DFT results

Within HISS, MgScNO (P4/mmm) is found to have a theoretical band gap of 2.65 eV. InB₂NSb₂ (Cm) was studied in HISS, where its theoretical band gap equals 0.00 eV.